DFT results

Formula & Space group & Case & Functional & a-axis length [Å] & Lattice parameter b [Å] & Lattice constant c [Å] & Crystal density [g/cm³] & Average nearest-neighbour interatomic distance [Å] & d$_{min}$(Ni–first shell) [Å] \\
\hline
FeIrNbNi & Pmmm & under biaxial strain of -3% in the (001) plane & PBEsol & 3.580 & 3.610 & 3.887 & 13.21 & 2.542 & 2.542 \\